Simulation summary

At the LDA on r2SCAN+rVV10 geometries level, a Pca2_1 ZrO2 (011) slab in vacuum (8 cation layers) (polar axis along c, under -3% biaxial strain, 1 OH⁻ adsorbed on the positive surface and 1 H⁺ on the negative surface per 36 Å² cell) (remark: not checked against measurements; the bare film is only metastable; it may have no barrier to the lower form; only metastable) shows a formation energy per pair of surface charges from the clean film and H2O (negative when energetically favoured) of -4.508 eV.

At the rev-vdW-DF2 level, CCCHCHCC/Ir(100) (remark: this method missed its lab check) shows an energy of formation from CH4(g) and H2(g) of 5.81 eV.

According to LC-ωPBE-D3(BJ)/SMD//B3LYP-D4 with no outer waters and a literature proton hydration energy, the loss of H⁺ from the neutral complex [Ge(C2H3O2)(C2H4O2)(OH)3] to give [Ge(C2H3O2)2(OH)3]⁻ in water (ligand, in any protonation state: acetate) (remark: the same calculation in ωB97M-V/SMD missed its lab check; the method's mean absolute error on like measurements is 4.1 log units) has a pKa (25 °C) of 2.9.

According to RPBE//rev-vdW-DF2, MoF6(a) → MoF5(a) + F(a) on Si-terminated t-MoSi2(112) predosed to a coverage of 6.5 Cl atoms/nm² (1.24 nm² surface supercell) (remark: the surface itself rearranges; the layer rearranges into a higher form than its reference, and a lower one may exist; may include a further rebuilding of the surface; it binds differently on the clean surface; the clean surface's value is doubtful) has a transition-state energy relative to that on the clean surface, both referenced to the gas phase of 1.81 eV.

At the r2SCAN on r2SCAN+rVV10 geometries level, one Cl2 molecule in amorphous GeSe2 network (at the minimum-energy site of one simulation cell, centre 3.47 Å from the closest atom of the guest-free glass, closest contact Cl···Se = 2.85 Å) (remark: not checked against measurements; a learned potential made the glass; for the intact gas, which may also react with the glass) shows an incorporation energy relative to the isolated gas species (negative if bound) of -0.20 eV.

According to non-spin-polarized r2SCAN+rVV10//rev-vdW-DF2, the formation of CH2CC* and CH2C* from CH2CCCCH2* on ScSi(010) (remark: the same calculation in rev-vdW-DF2 missed its lab check; these minima needn't be the lowest) has a ΔE‡_fwd relative to the local minimum adjoining the TS on the reactant side of 1.167 eV and a reverse activation barrier from the local minimum immediately after the transition state of 0.737 eV.

According to r2SCAN molecular dynamics, the recoil ejection of F from the surface of initially bare diamond(100), with symmetric dimers (2×1), then modified (added F: 15.8 per nm²) (kick along the outward normal to the F atom, which has 1 F-C bond to the surface and is outermost, 1.01 nm² cell at 0 K, one trajectory after a recoil of 5.482 eV) has a mag. moment on the F (atomic spheres, 7.74 fs) of 0.00 μ_B, a mag. moment on the F (atomic spheres, 18.48 fs) of 0.00 μ_B, a mag. moment on the F (atomic spheres, 36.38 fs) of 0.64 μ_B, a mag. moment on the F (atomic spheres, 59.78 fs) of 0.72 μ_B and a mag. moment on the F (atomic spheres, 88.37 fs) of 0.74 μ_B.

At the DD-RSH-CAM level, a Si(Se) center in ordered GeSe0.75S0.25 (space group P-1, no. 2) (ordered alloy, Wyckoff position 2i, coordinated by 3 Ge at an average distance of 2.57 Å) shows a transition level (2+/0) above Ev of 0.31 eV and a transition level (2+/0) below Ec of 1.10 eV.

At the HSE06 + one-dimensional multiphonon theory level, Ge on Si's site next to Ge on Si's site in β-Si3N4 (space group P63/m) (net spin 1 μB at charge -1 and 0 μB at charge -2, in a metastable form at charge -1) (remark: it has rearranged away from the named sites; one charge is never the lowest (negative U); such values missed their lab check badly, and real capture can be far faster) shows a direct nonradiative multiphonon electron capture cross section at room temperature, initial charge state -1 of 1.2e-19 cm², a direct nonradiative multiphonon electron capture cross section at T = 150 K, initial charge state -1 of 3.6e-21 cm², a direct nonradiative multiphonon electron capture cross section at T = 450 K, initial charge state -1 of 6.8e-19 cm², an electron capture coefficient Cn at room temperature by direct multiphonon capture, initial charge state -1 of 1.6e-12 cm³/s and an apparent activation energy for thermally activated electron capture, from σn(T) near 300 K, capture at charge -1 of 0.12 eV.

According to HSE06 on r2SCAN geometries, an O atom (bonded to 4 In; 3.36 Å from the defect) at an O vacancy (charge 0; the missing O was bonded to 3 In; nearest metals In at 1.7 Å, In at 2.3 Å, In at 2.5 Å, In at 3.0 Å and In at 3.2 Å) in amorphous indium-zinc oxide (2:1 In:Zn) (remark: such values missed their lab check; a learned potential made the glass; the structure isn't a minimum in HSE06) has a ¹⁷O QCC (C_Q) of 2.79 MHz.

According to RPBE, trimolybdenum silicide (Mo3Si) (space group Pm-3n, no. 223) (Cr3Si structure, sheared on the (011) plane in the [100] direction, all other stresses zero) has a Cauchy shear stress at 21% shear strain of 19.0 GPa and a Cauchy shear stress at 24.5% shear strain of 20.4 GPa.

According to CCSD(T)//ωB97X-D3(BJ), the ionizing collision of an electron with a free ZrCl4(OH2) molecule producing ZrCl3(OH2) + Cl⁺ + 2e (remark: not checked against measurements) has a 0 K thermochemical limit for the reaction of 17.66 eV.

At the HSE06 on r2SCAN geometries level, an O atom (bonded to 3 Ga; 2.93 Å from the defect) at an O vacancy holding two H (charge +2; as one H on metal and a hydroxyl; the missing O was bonded to 3 Ga; nearest metals Ga at 1.8 Å, Ga at 1.8 Å, Ga at 2.3 Å, Ga at 2.9 Å and Ga at 3.3 Å) in amorphous form of Ga2O3 (remark: such values missed their lab check; a learned potential made the glass) shows a ¹⁷O QCC (C_Q) of 5.63 MHz.

At the DFT (r2SCAN) level, indium interstitial migration in dipalladium silicide (Pd2Si) (space group P-62m, no. 189) shows an indium Bader net charge in the minimum-energy state of 0.68 e, a magnetic moment of In in the lowest-energy state of 0 μ_B, a defect relaxation volume in the ground state of 23.8 Å^3, a shortest In–Pd interatomic distance in the most stable configuration of 2.56 Å and a shortest In–Si interatomic distance in the most stable configuration of 2.86 Å.

According to hybrid DFT (HSE06), a V(Ga) center in gallium(III) antimonide (GaSb) (energetically preferred configuration in each charge state) (remark: not checked against measurements) has a hydrostatic strain-induced shift in formation energy for charge state q = -2 at ΔV/V = -1.5%, with EF at the valence band maximum of -123 meV, a hydrostatic strain-induced shift in formation energy for charge state q = -2 at ΔV/V = +1.5%, with EF at the valence band maximum of 102 meV, a formation energy shift for q = -2 at EF = EV under -2% in-plane biaxial strain on (001), energetically preferred orientation of -453 meV, a formation energy shift for q = -2 at EF = EV under +2% in-plane biaxial strain on (001), energetically preferred orientation of -200 meV, an E_form(ε = -1%) − E_form(ε = 0), uniaxial σ ∥ [110], q = -2, EF = EV, lowest-energy orientation of -218 meV and an E_form(ε = +1%) − E_form(ε = 0), uniaxial σ ∥ [110], q = -2, EF = EV, lowest-energy orientation of -51 meV.

According to r2SCAN+rVV10//rev-vdW-DF2, the reaction H2* → 2 H* on Al/Rh-terminated RhAl(110) precovered with 6.9 Cl per nm² (1.01 nm² surface supercell) (remark: the same calculation in rev-vdW-DF2 missed its lab check on clean surfaces' barriers) has an Ea from the adsorbed reactant of 0.05 eV, an Ea of the reverse step, with the products adsorbed apart as the reference of 0.59 eV and a transition-state energy relative to that on the clean surface, both referenced to the gas phase of 0.40 eV.

At the hybrid DFT (HSE06) level, near-interfacial O_i defect in an a-Al2O3/a-In3GaZn2O8 stack (interface 2, 2.9 Å into a-Al2O3, bonds to 2 Al + 1 In (q = +2) and to 2 Al + 1 Zn (q = -2)) (remark: one site in one model; includes a wider rearrangement of the stack; the defect moves or rebonds away from this site; not converged with the cell's size; its depth differs with its charge; this method missed its lab check) shows a disproportionation energy U_eff for 2 D^q → D^(q+1) + D^(q−1), q = -1 of -1.18 eV.

According to r2SCAN+rVV10, a substrate-free (0001) slab of 4 cation planes cut from hexagonal La2O3 (space group P-3m1) (indexing cell 3.9 × 3.9 × 6.1 Å, surface cell 2×2, HF coverage per face: 5 per 53 Å²) (remark: not checked against measurements; the film left that phase as it relaxed, and what it became depends on the search; the phase may yet survive in DFT) has a relative change in interlayer spacing from the bulk value for cation layers 1 and 2 (layer 1 at the surface, mean of the two faces) of 22.4 % and a relative change in interlayer spacing from the bulk value for cation layers 2 and 3 (layer 1 at the surface, mean of the two faces) of 1.3 %.

At the hybrid DFT (HSE06) level, a Si dangling bond with three N back-bonds plus an added F atom near the interface between Si3N4 and GaN(1-100) (4.5 Å from interface 1 on the amorphous Si3N4 side) (remark: one site in one model) shows a spin-only total magnetic moment of the supercell, charge state 0 of 0.00 μ_B, a shortest bond distance from the F atom, to a neighbouring Si, charge state 0 of 1.579 Å and an IAO charge of the F atom, charge state 0 of -0.52 e.

At the ωB97M-V//r2SCAN+rVV10 level, the reaction O-H* + O-NbF4* → (O)2NbF3* + HF (later ligand exchange; following O-H* + NbF5 → O-NbF4* + HF; the grafted Nb is bonded to one O and one OH of the surface) on amorphous SiO2 with a surface OH concentration of 4.1 per nm² (surface cell area 1.45 nm²) (remark: not checked against measurements; one patch of a glass that a learned potential made) shows a net reaction energy to the desorbed, separated products of 1.39 eV, a reaction energy to the separated products at the best site found of 1.08 eV, a pre-desorption reaction energy (to adsorbed products) of 1.11 eV and a desorption energy of the gas-phase product of 0.28 eV.

At the r2SCAN on HSE06 geometries level, a Zr(Hf) center in o-hafnium(IV) oxide (space group Pca21, no. 29) (charge -1, spin 1/2, about C1 symmetry, nucleus: O with 3 Hf at 2.03 to 2.16 Å, 3.54 Å from the atom with the most spin) (remark: the electron may be partly the host's own; in a test radical the isotropic part was over 25% off the all-electron value) shows a Fermi contact hyperfine coupling a_iso of ¹⁷O of -23.8 MHz and an axial component of the ¹⁷O hyperfine tensor, (A∥ − A_iso)/2 of -4.03 MHz.

According to r2SCAN+rVV10, a free-standing (-111) film of 6 cation layers cut from monoclinic (P21/c) ZrO2 (bare, doped with 1 Sn for Zr per 44 Å² cell, dopants in the outermost cation layer) (remark: not checked against measurements) has a ⟨ECoN⟩ of Sn of 5.9, a mean distance from Sn to its bonded neighbours of 2.101 Å, an average Bader charge on the tin atoms of 2.49 e and a mean per-bond change in bond vector at large distances from the dopants of 0.00 Å.

At the r2SCAN on r2SCAN+rVV10 geometries level, a C atom (bonded to O and Mo; one of 4 alike) of intact adsorbed Mo(CO)6 on bare Cu2O(111) (coverage 0.81 per nm²) (remark: another termination may be more stable; the surface is metastable, as it has a lower form; partly dissociated, with a bond stretched by over 18%; includes a rearrangement of the slab; a bond of the surface opens; less sure, as electrons probably drifted into a level that the hole pulls down) shows a final-state Bader charge of C, including the core-hole charge of 0.30 e and a number of electrons gained by the adsorbate on core-hole formation from Bader analysis, which overestimates the charge transfer of 0.46.

At the HSE06 on r2SCAN+rVV10 geometries level, Sc in place of Al paired with a vacancy of N at the 180° domain wall on (21-30) in wurtzite AlN (an IDB* with a kink every 2½ cells, whose step moves those kinks, charge +1, defect at (0.333, 0.667, 0) and (-0.333, 0.333, 0) of the non-polar parent's cell, one defect per 123 Å² of wall) (remark: not checked against measurements) shows a domain-wall motion barrier without the defect, for the same wall area of 1.497 eV.